Simulation summary

the gas-phase reaction Rh(cod)Cp → Rh(cod) + Cp, cod: 1,5-cyclooctadiene / ωB97M(2)//PBE0-D3(BJ) (remark: not checked against measurements; far from the other functionals) / reaction enthalpy at 298 K: 436.0 kJ/mol
monoclinic (P21/c) HfO2 with La on 6.25% of the cation sites, Si on 3.12% of the cation sites and compensating vacancies on 1.56% of the O sites, stress-free, one quasi-random Hf29La2SiO63 cell / LDA (remark: not checked against measurements) / shortest edge of the pseudocubic cell: 5.098 Å / middle edge of the pseudocubic cell: 5.173 Å / longest edge of the pseudocubic cell: 5.241 Å
N migration toward the Si-terminated (10-12) face of TaSi2 from below, nitrogen at 1.0 atoms per nm², moving from its lowest energy minimum at depths of 2.15 to 4.3 Å to its lowest at depths up to 2.15 Å / BEEF-vdW on rescaled rev-vdW-DF2 geometries (remark: not checked against measurements; the saddle leads to a state with a displaced host atom) / overall barrier (without zero-point energy): 0.42 eV
h-BN [P63/mmc], interstitial P / DD-RSH-CAM (remark: a lower state may be missing; this method missed its lab check on levels) / emission width at 300 K (hole capture at charge -1): 0.68 eV
borophosphosilicate glass (Si28B6P4O75, B:P:Si = 3:2:14), reaction P=O + HF → P(F)-OH of one molecule with one P=O bond, lowest identified by screening such bonds / r2SCAN on r2SCAN+rVV10 geometries (remark: the same calculation in r2SCAN+rVV10 missed its lab check on reaction energies; the glass is a bond-switching model) / reaction energy (from the free gas and the empty glass, negative if favourable): -0.43 eV
gaseous Fe(NO)2⁻, doublet, anion of: dinitrosyliron / ωB97X-D3(BJ) (remark: a species has a lower electronic state than the one used; the ion may have a lower form) / zero-point energy: 0.325 eV / lowest harmonic wavenumber: 62 cm-1 / highest harmonic wavenumber: 1731 cm-1
NiAl [Pm-3m], in shear on (110) along [001], other stresses relaxed / r²SCAN (remark: past the first instability in r2SCAN) / stiffness of the softest long-wavelength acoustic wave (at 21% shear strain): -2.9 GPa
Mn2(CO)10 on an otherwise clean Cu(111) surface, coverage 0.67 per nm², reacted: split into 2 × MnC5O5 (on Cu), 1 Mn-Mn bond opened / rev-vdW-DF2 (remark: the same calculation in r2SCAN+rVV10 missed its lab check; other products may be lower) / reactive adsorption energy from the gas (negative if exothermic): -1.62 eV
MnP-type NiSi [Pnma], silicon vacancy defect (VSi) / r²SCAN (remark: not checked against measurements) / lowest principal value of the elastic dipole (positive if it expands the crystal): -9.1 eV / middle principal value of the elastic dipole (positive if it expands the crystal): -6.9 eV / highest principal value of the elastic dipole (positive if it expands the crystal): -0.9 eV
wurtzite AlN with a Sc cation site fraction of 41.7% and every dopant column along c fully occupied, no external stress, supercell composition Al28Sc20N48 / HSE06 on r2SCAN+rVV10 geometries (remark: this method missed its lab check) / calculated band gap (counting any defect levels): 4.18 eV
magnesium atom replacing gallium in a free-standing GaS monolayer / r2SCAN+rVV10 (remark: a lower bound, as the guest's own compounds aren't counted; not checked against measurements) / formation energy when neutral (Ga-rich, with Mg from hcp Mg): 0.16 eV / formation energy when neutral (S-rich, with Mg from hcp Mg): -1.31 eV
WOF3(ads) on W(110) / rev-vdW-DF2 (remark: this method missed its lab check) / adsorption energy (negative if bound): -4.59 eV / formation energy (against W(s), HF(g), H2O(g) and H2(g)): -4.51 eV
pair of neutral C and Hg atoms in vacuum, vs. Ecm, classical scattering on the repulsive part of V(r), lowest state found / scalar-relativistic LDA (remark: not checked against measurements) / momentum-transfer cross section (at 100 eV): 2.81 Å² / momentum-transfer cross section (at 300 eV): 1.69 Å² / momentum-transfer cross section (at 1000 eV): 0.853 Å² / momentum-transfer cross section (at 3000 eV): 0.396 Å²
a-Si3N4 with 4.3 NH2/nm² and 4.3 NH/nm², reaction N-H* + Ru(EtCp)2 → N-Ru(EtCp)* + EtCpH (Ru(EtCp)2 = bis(ethylcyclopentadienyl)ruthenium) at a full inhibitor layer of 2,2,6,6-tetramethyl-3,5-heptanedione (enol) (bound by Hthd + NH2* → C11H19O2* + NH3; 1.7 per nm²), less one molecule per cell,, lateral cell area 1.16 nm², under 10 Pa of gas / transition-state theory on rev-vdW-DF2//r2SCAN+rVV10 (remark: not checked against measurements; crowded by its periodic images; its edge-sharing tetrahedra may be unusually reactive; one patch of a glass that a learned potential made; the reference layer relaxed to a lower form; the slab has a lower form; with estimated vibrations) / Arrhenius activation energy of the reaction from the adsorbed state (250 °C): 2.35 eV / log10 of the rate constant of the reaction from the adsorbed state in s⁻¹ (250 °C): -9.7 / log10 of the forward rate per site in s⁻¹, ignoring the reverse reaction (250 °C): -16.1
hfac* + CH3OH* → Hhfac* + CH3O* on Ir(111), Hhfac: hexafluoroacetylacetone (enol), hfac: hexafluoroacetylacetonate / harmonic transition-state theory on rev-vdW-DF2 (remark: this method missed its lab check on barriers) / log10 of the backward rate constant in s⁻¹ (300 °C, per site at unit coverages): 13.1
MoCl3 adsorbed on Si-terminated tetragonal MoSi2(112) / rev-vdW-DF2 (remark: some starts fell apart, so it may be short-lived) / shortest bond from adsorbate Mo to surface Si: 2.45 Å / shortest bond from adsorbate Mo to surface Mo: 3.16 Å / shortest bond from adsorbate Cl to surface Si: 2.19 Å / longest Mo-Cl bond length within the adsorbate: 2.71 Å
180° ferroelectric domain wall lying in the (21-30) plane of wurtzite Al0.833Y0.167N, IDB* inversion domain boundary, kinks every 2½ unit cells, wall step by motion of these kinks, one realization of random disorder on 216 sites / HSE06 on r2SCAN+rVV10 geometries (remark: not checked against measurements; a lower form on the path isn't counted) / wall energy: 225 mJ/m²
Si–H oxidation in Si(SiH3)(SnH3)(OH)–H (SiGeSn model cluster) by HO2⁻(aq), stepwise oxidative pathway, 1 M etchant, 3 added explicit waters / LC-ωPBE-D3(BJ)/SMD//B3LYP-D4 (remark: this method missed its lab check) / Gibbs energy barrier at 25 °C (largest rise from the reactants or any minimum reached first): 93.9 kJ/mol / log10 of the Eyring rate per bond in s⁻¹ (25 °C, 1 mol/L of etchant): -3.7
[Au(H2O)2]+ in aqueous media, linear coordination, spin singlet / ωB97M-V/SMD//B3LYP-D4 with no outer waters / intrinsic atomic orbital charge on Au: 0.61 e / mean intrinsic atomic orbital charge per water ligand: 0.20 e / intrinsic atomic orbital charge on the most positive H: 0.456 e
YAG (Al5Y3O12) [Ia-3d], boron incorporated on the aluminum sublattice (BAl), 24d Wyckoff site, 4-fold oxygen coordination, average distance 1.77 Å, chemical potentials equal to those of the pure elements / rev-vdW-DF2 with HSE06 band edges (remark: not checked against measurements) / formation energy with Fermi level in mid gap: 2.10 eV / most stable charge with Fermi level in mid gap: 0.00 e
tetragonal Ta2Si [I4/mcm], Ta excess of 0.2 at.% / r2SCAN + dilute-defect thermodynamics (remark: this method missed its lab check on diffusion in compounds) / effective activation energy at 300 °C of diffusion by the Si vacancy, formation plus migration (along c): 2.01 eV / effective activation energy at 300 °C of diffusion by the Ta vacancy, formation plus migration (along c): 6.87 eV / effective activation energy at 300 °C of diffusion by the Ta antisite-vacancy pair, formation plus migration (along c): 2.50 eV / effective activation energy at 300 °C of diffusion by the divacancy, formation plus migration (along c): 4.90 eV / effective activation energy at 300 °C of diffusion by the Si interstitial, formation plus migration (along c): 8.51 eV / effective activation energy at 300 °C of diffusion by the Ta interstitial, formation plus migration (along c): 7.88 eV
amorphous multicomponent oxide with In, Ga and Zn cations in a mole ratio of 5:1:3, O atom (bonded to 2 In and 2 Zn; 3.94 Å from the defect) at interstitial H (charge -1; as H on metal; nearest metals In at 1.8 Å, Zn at 1.9 Å, In at 2.3 Å, Ga at 2.5 Å and Zn at 3.4 Å) / r²SCAN (remark: not checked against measurements; a learned potential made the glass; usually not the lowest form at this charge; without the cell's charged background, about 0.2 eV higher per unit of positive charge; with the core hole its sign may differ) / initial-state O 1s binding-energy shift (relative to its element's mean in the defect-free film): 0.27 eV / initial-state O 1s binding-energy shift (relative to the same atom without the defect): 0.05 eV
wurtzite GaN with Ca on 25% of the cation sites and Hf on 25% of the cation sites, stress-free, one quasi-random Ga24Ca12Hf12N48 cell, single domain / PBEsol (remark: not checked against measurements) / piezoelectric constant e33: 1.91 C/m² / piezoelectric constant e31: -0.54 C/m² / piezoelectric constant e15: -0.25 C/m² / piezoelectric constant e31,f of a clamped film: -1.88 C/m²
elementary step CH3CH(CH)NC(CH3)N* + * → CH3CH(C)NC(CH3)N* + H* on Co(0001) / rev-vdW-DF2 / C-H distance in the transition state (breaking bond): 1.69 Å / magnitude of the transition state's imaginary frequency (rigid slab): 728 cm-1 / net Bader charge on the adsorbate in the transition state: -1.42 e / zero-point correction to the forward barrier: -0.13 eV
amorphous multicomponent oxide with In, Ga and Zn cations in a mole ratio of 5:1:6, O atom (bonded to 2 In and 2 Zn; 3.73 Å from the defect) at interstitial H (charge +1; as a hydroxyl; nearest metals Zn at 2.3 Å, In at 2.4 Å, In at 2.5 Å, Zn at 2.6 Å and In at 3.0 Å) / r²SCAN (remark: such values missed their lab check; a learned potential made the glass) / quadrupole coupling C_Q of ¹⁷O: 2.72 MHz / field-gradient asymmetry η: 0.77
substitutional tin defect (Sn_In) near the interface of bixbyite In2O3(001) capped with amorphous Al2O3, 0.9 Å away from interface 1, within the bixbyite In2O3 / HISS (remark: one site in one model; shallow levels aren't counted) / stable charge across the gap of bixbyite In2O3: 1 e
amorphous multicomponent oxide with In, Ga and Zn cations in a mole ratio of 3:1:2, O atom (bonded to 2 In and 1 Ga; 3.99 Å from the defect) at interstitial H (charge +1; as a hydroxyl; nearest metals Zn at 2.3 Å, Ga at 2.4 Å, Zn at 2.7 Å, In at 2.8 Å and Ga at 2.9 Å) / r²SCAN (remark: such values missed their lab check; a learned potential made the glass) / quadrupole coupling C_Q of ¹⁷O: 5.41 MHz / field-gradient asymmetry η: 0.35
amorphous multicomponent oxide with In, Ga and Zn cations in a mole ratio of 1:4:1, In atom (bonded to 5 O at 2.03 to 2.26 Å), no defects, quench #1 / r2SCAN with semicore states (remark: such values missed their lab check, which had only other elements; a learned potential made the glass; the sign means little, as η is near 1) / quadrupole coupling C_Q of ¹¹⁵In: 254 MHz
gaseous NiCl2⁺, doublet, cation of: nickel dichloride / PBE0-D3(BJ)//ωB97X-D3(BJ) (remark: a ground state's spin is unsure) / electronic energy of the quartet relative to the doublet: -0.19 eV
hydrogenated amorphous SiC with 42 atomic percent hydrogen (simulated as Si40C44H60), reaction Si-Si + NH3 → Si-NH2 + H-Si of one molecule with one Si-Si bond, at one 2.39 Å bond picked for a low transition state, with the attacked Si bonded to 2 C and 2 Si, and the leaving Si to 1 H, 2 C and 1 Si at angles of 98°, 116° and 116° to the bond / PBE0-D3(BJ) on r2SCAN+rVV10 geometries (remark: barely checked against measurements; the glass is a bond-switching model; probably about 0.2 eV too low, to judge by coupled cluster on molecules) / transition-state energy (relative to the free gas and the empty glass): 1.47 eV / activation barrier (from the molecule's lowest state beside the bond): 1.55 eV
hydroxylated wurtzite ZnO(0001) surface with 5.6 OH per nm² in bridge sites, surface Zn atom (bonded to 5 O; 1.1 Å below the adsorbate-free surface's top heavy atom; one of 2 alike) beside intact adsorbed aniline, surface coverage 0.92 nm⁻² / r2SCAN ΔSCF on r2SCAN+rVV10 geometries (remark: the slab has an unscreened polarization field; the slab's own field lowers the top's lines by roughly 0.2 eV against the substrate's; a bond of the surface opens) / core-level Zn 2p3/2 binding-energy shift (relative to the substrate's own line): -0.03 eV / initial-state part of the Zn 2p3/2 shift (relative to the substrate's own line): -0.37 eV
Ru(0001) with one top-layer Ru atom replaced by Sc / rev-vdW-DF2 / height of Sc above the clean surface's top atoms: 0.52 Å / displacement of Sc from the lattice site: 0.52 Å / distance from Sc to the nearest Ru: 2.82 Å / Bader charge of Sc: 1.39 e / largest displacement of a host atom: 0.06 Å